DFT results

Q: What does DFT (PBEsol) give for Sn substituting for Ti in AlB2-type TiB2 in P6/mmm (1 in 8)?
A: The DOS near EF (about ±0.4 eV) is 0.180 states/eV per atom.

Task: estimate the MS0 result for the neutral Ge_Ru defect in tetragonal Ca₂RuNiGe₂ (calcium ruthenium nickel germanide) in P-4m2, #115 (24-atom simulation cell).
Answer: DOS near EF (about ±0.4 eV) 0.510 states/eV per atom

Task: estimate the HSEsol result for the P_N defect (site 3 of 3) in trigonal Hf₃Zr₂TiN₆ (hafnium zirconium titanium nitride) in P-3m1, #164 (on 1 of 24 sublattice sites).
Answer: DOS near EF (about ±0.4 eV) 0.271 states/eV per atom

Task: estimate the DFT-LDA result for the Y_Pt defect in L12 TiPt₃ in Pm-3m, #221 (on 1 of 24 sublattice sites).
Answer: DOS near EF (about ±0.4 eV) 0.740 states/eV per atom

Q: What does r2SCAN+SOC give for the Mo_Nb defect (site 1 of 2) in monoclinic Hf₂Nb₃C₅ (hafnium niobium carbide) in C2/m, #12 (on 1 of 9 sublattice sites)?
A: The DOS near EF (about ±0.4 eV) is 0.271 states/eV per atom.

Q: What does DFT (PBEsol) give for the Pt_Ni defect (5-fold site) in orthorhombic Sr₂CuNi₃Sb₄ (strontium copper nickel antimonide) in C222, #21 (on 1 of 9 sublattice sites)?
A: The DOS near EF (about ±0.4 eV) is 0.481 states/eV per atom.

Task: estimate the r2SCAN meta-GGA result for a neutral Ga vacancy (8-fold site) in CaIrGa3 in I4mm (25-atom cell).
Answer: DOS near EF (about ±0.4 eV) 0.460 states/eV per atom

Q: What does r2SCAN meta-GGA give for the N_O defect (site 1 of 4) in orthorhombic HfW₂RuO₈ (hafnium tungsten ruthenium oxide) in Cmm2, #35 (on 1 of 16 sublattice sites)?
A: The DOS near EF (about ±0.4 eV) is 0.293 states/eV per atom.

Q: What does HSE06 hybrid DFT give for Hf9TiIn2 in P4/mmm?
A: The DOS near EF (about ±0.4 eV) is 0.787 states/eV per atom.

Task: estimate the WC result for rhombohedral intermetallic SrCa₂Ga₉ in R-3m, #166.
Answer: DOS near EF (about ±0.4 eV) 0.417 states/eV per atom

Task: estimate the DFT-LDA result for orthorhombic Co₄ZrNbGe₄ (cobalt zirconium niobium germanide) in Cmmm, #65.
Answer: DOS near EF (about ±0.4 eV) 0.751 states/eV per atom

Q: What does r2SCAN meta-GGA give for the Ga_In defect (next to 4 Bi and 2 Te) in tetragonal In₃BiTe₂ (indium bismuth telluride) in I4/mmm, #139 (on 1 of 15 sublattice sites)?
A: The DOS near EF (about ±0.4 eV) is 0.337 states/eV per atom.

Task: estimate the r2SCAN meta-GGA result for the neutral Va_Ir defect in cubic intermetallic Mo₆IrPt in Pm-3, #200 (32-atom simulation cell).
Answer: DOS near EF (about ±0.4 eV) 0.960 states/eV per atom

Q: What does r2SCAN meta-GGA give for the Mn_Co defect (site 3 of 5) in monoclinic intermetallic RuCo₅Ni₄ in Pm, #6 (20% Mn substitution)?
A: The DOS near EF (about ±0.4 eV) is 0.857 states/eV per atom, the spin polarisation near the Fermi level is -42.53 %, the total spin moment ms of the cell is 14.33 μB and the maximum spin magnetic moment on a single atom is 3.472 μB.

Task: estimate the DFT (PBEsol) result for the Hg_Zn defect in trigonal intermetallic CaAu₂AgZn₂ in P-3m1, #164 (on 1 of 12 sublattice sites).
Answer: DOS near EF (about ±0.4 eV) 0.353 states/eV per atom

Task: estimate the r2SCAN meta-GGA result for Sn substituting for Al (2-fold site) in BaMn2Al9 in P6/mmm (3.7% Sn).
Answer: DOS near EF (about ±0.4 eV) 0.322 states/eV per atom, spin polarisation near the Fermi level -48.05 %, total spin moment ms of the cell 10.91 μB and maximum spin magnetic moment on a single atom 2.110 μB